{"compound": "K₂Rb₃CsI₆", "space_group": "C2/m, No. 12", "method": "r2SCAN+rVV10", "number of electrons in occupied 5p states per I atom": 5.7, "occupied I 5p band center relative to the valence band maximum [eV]": -0.47}
{"compound": "AgSbP₂O₈", "space_group": "P-3, No. 147", "method": "r2SCAN meta-GGA", "number of electrons in occupied 4d states per Ag atom": 10, "occupied Ag 4d band center relative to the valence band maximum [eV]": -0.85, "number of electrons in occupied 5s states per Sb atom": 0.7, "occupied Sb 5s band center relative to the valence band maximum [eV]": -11.00, "number of electrons in occupied 5p states per Sb atom": 1.1, "occupied Sb 5p band center relative to the valence band maximum [eV]": -7.78}
{"compound": "Sn₃PbCl₈", "space_group": "Pm-3m, No. 221", "method": "r2SCAN+rVV10", "principal EFG component Vzz at the Pb site [×10²¹ V/m²]": 0.00, "principal EFG component Vzz at the Sn site [×10²¹ V/m²]": -0.13, "electric field gradient asymmetry η at the tin nucleus": 0.03, "principal EFG component Vzz at the Cl site [×10²¹ V/m²]": -0.69, "electric field gradient asymmetry η at the chlorine nucleus": 0.00, "magnitude of e²qQ/h at the Cl site [MHz]": 1.36}
{"compound": "BiGaIr₂Nb₂", "space_group": "I-42d, No. 122", "method": "r2SCAN meta-GGA", "bulk modulus K [GPa]": 177}
{"compound": "Na₂Y₃Te₄O₁₂Cl₃", "space_group": "C2/c, No. 15", "method": "r2SCAN meta-GGA", "elastic constant C11 [GPa]": 78.0, "elastic constant C12 [GPa]": 30.8, "elastic constant C13 [GPa]": 46.9, "elastic constant C22 [GPa]": 121, "elastic constant C23 [GPa]": 29.7, "elastic constant C33 [GPa]": 70.8}
{"compound": "BiAuO2", "space_group": "P21/m", "method": "r2SCAN meta-GGA", "average volume per atom [Å^3/atom]": 18}
{"compound": "ScSrLiBr₆", "space_group": "P-31c, No. 163", "method": "r2SCAN+rVV10", "closest Sc–Br contact distance [angstrom]": 2.65, "closest Li–Br contact distance [angstrom]": 2.70, "closest Sr–Br contact distance [angstrom]": 3.04}
{"compound": "GaAgGeS₄", "space_group": "I-4, No. 82", "method": "HSE06 hybrid DFT", "computed smallest valence-to-conduction band separation at the same k-point [eV]": 3.24, "computed band-gap energy (incl. SOC) [eV]": 3.05, "experiment": "GaAgGeS4 (Fdd2): band gap 2.8 eV"}
{"compound": "Ni₃Co", "space_group": "Pmmm, No. 47", "method": "r2SCAN meta-GGA", "shortest Co–Co bond length [angstrom]": 2.44, "shortest Ni–Ni bond length [angstrom]": 2.44}
{"compound": "ZrPd3Al2", "space_group": "P4/mmm", "method": "r2SCAN meta-GGA", "number of electrons in occupied 4d states per Zr atom": 3.0, "barycentre of the filled part of the Zr 4d band referenced to the Fermi energy [eV]": -1.91, "number of electrons in occupied 4d states per Pd atom": 9.3, "barycentre of the filled part of the Pd 4d band referenced to the Fermi energy [eV]": -4.03, "number of electrons in occupied 3p states per Al atom": 2.2, "barycentre of the filled part of the Al 3p band referenced to the Fermi energy [eV]": -4.24}
{"compound": "AgAsSe₂", "space_group": "R-3, No. 148", "method": "HSE06 hybrid DFT", "computed smallest valence-to-conduction band separation at the same k-point [eV]": 1.77, "computed band-gap energy (incl. SOC) [eV]": 1.63, "experiment": "AgAsSe2 (rocksalt (B1), Fm-3m): band gap 0.9 eV"}
{"compound": "KGdPo2", "space_group": "R-3m", "method": "r2SCAN+rVV10", "number of electrons in occupied 6p states per Po atom": 4.8, "occupied Po 6p band center relative to the valence band maximum [eV]": -1.69}
{"compound": "SnCdSbAs", "space_group": "I2₁2₁2₁, No. 24", "method": "r2SCAN+rVV10", "R(450 nm) [%]": 38, "R(550 nm) [%]": 36, "R(633 nm) [%]": 39, "R(650 nm) [%]": 39}
{"compound": "VCsPS₅", "space_group": "P-1, No. 2", "method": "r2SCAN+rVV10", "average volume per atom [Å^3/atom]": 26}
{"compound": "Pt₁₅Mn₄Ti", "space_group": "P4/mmm, No. 123", "method": "r2SCAN meta-GGA", "N(EF) [per eV per atom]": 0.70}
{"compound": "In₅Ag₃", "space_group": "P6₃/mcm, No. 193", "method": "r2SCAN meta-GGA", "resistivity–mean free path product along the worst axis [×10⁻¹⁶ Ω m²]": 18.7}
{"compound": "AuK₂H₃", "space_group": "C2/c, No. 15", "method": "r2SCAN meta-GGA", "number of electrons in occupied 3p states per K atom": 6.0, "occupied K 3p band center relative to the valence band maximum [eV]": -14.12, "number of electrons in occupied 5d states per Au atom": 9.7, "occupied Au 5d band center relative to the valence band maximum [eV]": -3.40, "number of electrons in occupied 1s states per H atom": 1.4, "occupied H 1s band center relative to the valence band maximum [eV]": -3.04}
{"compound": "CuHf₆Sb₂", "space_group": "P-62m, No. 189", "method": "r2SCAN meta-GGA", "computed energy band gap [eV]": 0.0}
{"compound": "SrPtAu", "space_group": "Imma", "method": "r2SCAN meta-GGA", "unscreened Drude plasma frequency ħω_p [eV]": 3.51, "lowest bare plasma energy over all polarisations [eV]": 3.31, "lowest plasmon energy ħω_pl [eV]": 21.67, "plasmonic quality factor −ε1/ε2 at 633 nm": 0.45, "solar absorptance at zero transmittance [%]": 39, "luminous transmittance T_lum for a 10 nm thin film [%]": 29}
{"compound": "AlInZnS₄", "space_group": "I-4, No. 82", "method": "r2SCAN meta-GGA", "number of electrons in occupied 3d states per Zn atom": 10, "occupied Zn 3d band center relative to the valence band maximum [eV]": -5.86, "number of electrons in occupied 5s states per In atom": 0.9, "occupied In 5s band center relative to the valence band maximum [eV]": -5.97, "number of electrons in occupied 5p states per In atom": 1.5, "number of electrons in occupied 3p states per Al atom": 1.6}
{"compound": "double perovskite OsCrSr₂O₆", "space_group": "R-3, No. 148", "method": "r2SCAN+U", "principal EFG component Vzz at the Sr site [×10²¹ V/m²]": 1.37, "electric field gradient asymmetry η at the strontium nucleus": 0.00, "magnitude of e²qQ/h at the Sr site [MHz]": 10.1, "frequency of the uppermost Sr NQR line [MHz]": 1.68, "principal EFG component Vzz at the Cr site [×10²¹ V/m²]": 0.099, "electric field gradient asymmetry η at the chromium nucleus": 0.00}
{"compound": "BaCuP", "space_group": "P-6m2", "method": "r2SCAN meta-GGA", "electron effective mass [m₀]": 1.30}
{"compound": "InBeF₅", "space_group": "C2/c, No. 15", "method": "r2SCAN meta-GGA", "number of electrons in occupied 5s states per In atom": 0.4, "occupied In 5s band center relative to the valence band maximum [eV]": -4.38, "number of electrons in occupied 5p states per In atom": 0.5, "occupied In 5p band center relative to the valence band maximum [eV]": -2.53, "number of electrons in occupied 2p states per F atom": 5.6, "occupied F 2p band center relative to the valence band maximum [eV]": -1.34}
{"compound": "Cs₅SiAs₃", "space_group": "Pnma, No. 62", "method": "r2SCAN+rVV10 shifted to the HSE06 gap", "long-wavelength refractive index": 2.53, "high-frequency dielectric constant": 6.39, "refractive index at 589 nm": 3.18, "long-wavelength birefringence": 0.421, "Δn(589 nm)": 1.081, "optical absorption edge at 1 μm⁻¹ (direct transitions only) [eV]": 1.57}